Computed values

With transition-state theory on optB88-vdW//r2SCAN+rVV10, we obtain for the reaction HfCl4 → HfCl3* + Cl* at a full inhibitor layer of butylphosphonic acid (bound by BuPO3H2 + OH* → PC4H10O3* + H2O; 5.6 per nm²) on native copper oxide modeled as Cu2O(100) with 5.6 bridging OH nm⁻² (1.43 nm² surface unit cell, gas-phase pressure of 10 Pa) (remark: not checked against measurements; a surface atom is drawn up, over an unknown barrier; from a constrained structure, not a true saddle; with estimated vibrations) a log10 of the first-order rate constant for reaction of the adsorbed species, in s⁻¹, at 250 °C of -46.8.
Calculations on the reaction BCl3 → BCl2* + Cl* on a-HfO2 slab with 6.7 surface OH per nm² (1.19 nm² surface unit cell, gas-phase pressure of 10 Pa) with transition-state theory on rev-vdW-DF2//r2SCAN+rVV10 (remark: this method missed its lab check on sticking probabilities; includes a surface proton's move; one patch of a glass that a learned potential made; other bonds change too) yield a log10 of the first-order rate constant for reaction of the adsorbed species, in s⁻¹, at 250 °C of 11.7.